Simulation summary

Cu5Cl4Br in I4/mmm
functional: PET-OMat-S (machine-learned potential)
lowest q = 0 optical phonon frequency ν_opt (minus sign if imaginary): -61.13 cm⁻¹

In4GaBAs6 in Cm
functional: r²SCAN
unit-cell parameter a: 18.23 angstrom
b-axis length: 4.094 angstrom
lattice constant c: 8.176 angstrom
density ρ: 5.526 g/cm3
nearest-neighbor distance averaged over all atoms: 2.434 angstrom
cell angle beta (conventional cell): 103.0 deg

GeSiO4 in Cmmm, +0.5% biaxial strain in the (100) plane
functional: GW (G₀W₀@PBEsol)
theoretical smallest direct gap: 4.911 eV

ZnAl2S4 (zinc aluminum sulfide) in I-4
functional: r²SCAN
formation energy from the elements: -1.2 eV/atom